We ran PET-OMat-S (machine-learned potential) on GaAl2P2As (space group P3m1) (at a pressure of 0.5 GPa) and found that its mean lattice thermal conductivity at 300 K is 38.23 W/(m K), its lattice thermal conductivity across the c axis at 300 K is 41.87 W/(m K), its lattice thermal conductivity along the c axis at 300 K is 30.94 W/(m K) and its mean lattice thermal conductivity at 300 K with a single isotope of each element is 38.77 W/(m K). When SrGeN2 (space group I-42d) is calculated with PBEsol, the elastic constant C13 is 83.58 GPa, the elastic constant C33 is 114.0 GPa, the elastic constant C44 is 73.88 GPa, the Poisson's ratio (Hill average) is 0.285, the longitudinal speed of sound in a polycrystal is 5.942 km/s and the transverse speed of sound in a polycrystal is 3.258 km/s. We ran r²SCAN on Li2InBS4 (space group I-4) and found that its lowest optical phonon at the zone centre (negative if imaginary) is 114.2 cm⁻¹, its mean electronic relative permittivity is 4.876, its long-wavelength refractive index (mean over directions) is 2.208 and its birefringence (extraordinary less ordinary index) is 0.074. When Sr3Y2O6 (space group I4/mmm) is calculated with r²SCAN, the hole mass (harmonic mean over directions) is 1.431 m_e. When K3H2Cl (space group P-3m1) is calculated with PBEsol+D3(BJ)-ATM, the lowest optical phonon at the zone centre (negative if imaginary) is 73.34 cm⁻¹, the mean electronic relative permittivity is 2.705, the long-wavelength refractive index (mean over directions) is 1.645 and the birefringence (extraordinary less ordinary index) is 0.001. We ran MACE-MPA-0 (machine-learned potential) on SrMgCu2 (space group R-3m) (remark: without LO-TO splitting) and found that its top optical phonon is 275 cm-1. When Ba2Mg3Ga (space group R-3m) is calculated with SevenNet-0 (machine-learned potential), the energy of formation is -0.2 eV/atom. When Ir4Ga4AlB (space group C2/m) is calculated with PBEsol (remark: without LO-TO splitting), the top optical phonon is 719 cm-1. We ran PBEsol on ZnGa7 (space group Fm-3m) and found that its density is 6.663 g/cm³, its mean distance to the nearest neighbour is 2.900 Å, its lattice constant a is 8.202 Å and its mean distance from the Zn site to its 12 nearest neighbours is 2.900 Å. We ran optB88-vdW on SrYSi4 (space group I-4m2) and found that its bulk modulus is 67 GPa. When MgYScPt2 (space group I-4m2) ((001) in-plane biaxial strain of +1.5%) is calculated with HSE06, the computed band gap is 0.0 eV. When Al4TeSeS2 (space group R3m) (at 1 GPa) is calculated with HSE06+D3(BJ), the lowest optical phonon at the zone centre (negative if imaginary) is 30.55 cm⁻¹. When CsVN2 (space group Fd-3m) is calculated with LDA, the volume is 17 Å³/atom. Measurements on unstrained Si (Fd-3m) find a smallest direct gap of 3.4 eV (298 K, at Γ). When bct Si (space group I4/mmm) (+1.5% uniaxial strain along [001]) is calculated with EV93, the computed smallest direct gap is 0.472 eV. When NaLa2TaSO5 (space group Pc) is calculated with MACE-MPA-0+D3(BJ) (machine-learned potential), the transverse speed of sound in a polycrystal is 2.236 km/s and the elastic Debye temperature is 293.2 K. We ran PBEsol on In4AlP4Bi (space group Imm2) and found that its elastic Debye temperature is 237.6 K. When MgZn5Te6 (space group Pmm2) is calculated with PBEsol+D3, the mean electron mass is 0.09 m_e. When C54 titanium digermanide is calculated with PET-MAD-S 1.6 (machine-learned potential), the lowest optical phonon at the zone centre (negative if imaginary) is 76.59 cm⁻¹. When NaScOsH6 (space group F-43m) is calculated with HLE16, the hole mass (harmonic mean over directions) is 5.372 m_e. When InCuHfSe3 (space group Cmcm) is calculated with PBEsol, the bulk modulus is 42 GPa. When NbRuCo2 (space group P4/mmm) is calculated with SCAN+rVV10, the volume is 12 Å³/atom. We ran LDA on GeSi4C (space group Cm) and found that its transverse speed of sound in a polycrystal is 4.874 km/s and its elastic Debye temperature is 634.6 K. When ordered Rb0.5K0.5BrF (space group Cmcm) is calculated with PBEsol, the bulk modulus is 22 GPa. When SrNbNO2 (space group I4cm) (-1% uniaxial strain along [110]) is calculated with r²SCAN, the lowest optical phonon at the zone centre (negative if imaginary) is 71.44 cm⁻¹. When thallium aluminum molybdate (TlAlMo2O8) (space group P-3m1) is calculated with HSE06, the volume is 17 Å³/atom. We ran HISS on rubidium tellurite (Rb2TeO3) (space group P321) ((0001) in-plane biaxial strain of -1.5%) and found that its computed smallest direct gap is 5.495 eV, its energy relative to the unstrained cell is 1.908 meV/atom and its mean in-plane stress, positive in tension is -0.911 GPa. We ran HSE06 on La3Y3Zn3Mg2Al (space group Imm2) and found that its density of states within about 0.4 eV of the Fermi level is 0.752 states/eV per atom. When monteponite (cadmium(II) oxide) is calculated with MS2, the density of states within about 0.2 eV of the Fermi level is 0.206 states/eV per atom and the mean Fermi velocity is 2.301 10⁵ m/s. We ran r²SCAN on Li2CrOCl5 (space group Cm) (remark: without LO-TO splitting) and found that its top optical phonon is 1079 cm-1. We ran SCAN on Hf2TiSe3S3 (space group P1) (at a pressure of 1.5 GPa) and found that its computed smallest direct gap is 0.912 eV. We ran PBEsol on ordered CaHf0.5Ti0.5Sb2 (space group P2/m) and found that its density of states within about 0.2 eV of the Fermi level is 0.298 states/eV per atom, its shear modulus (Hill average) is 29.99 GPa, its Young's modulus (Hill average) is 77.22 GPa, its Poisson's ratio (Hill average) is 0.287, its longitudinal speed of sound in a polycrystal is 3.991 km/s and its transverse speed of sound in a polycrystal is 2.181 km/s. Experimentally, BaO (Fm-3m) has a band gap of 4.2 eV (single crystal). When rock-salt barium monoxide (space group Fm-3m) is calculated with HSE06@PBE, the computed band gap is 3.3 eV.